Computed values

Crystal	Space group	Method	Result
Rb₂Cu₂VTe₄	C222, #21	r²SCAN+rVV10	mean Bader charge on rubidium atoms 0.79 e; mean Bader charge on copper atoms 0.19 e; mean Bader charge on vanadium atoms 1.16 e; mean Bader charge on tellurium atoms -0.78 e
La₂GeTe	Pmmn, #59	r²SCAN+rVV10	mean Bader charge on lanthanum atoms 1.57 e; mean Bader charge on germanium atoms -1.83 e; mean Bader charge on tellurium atoms -1.30 e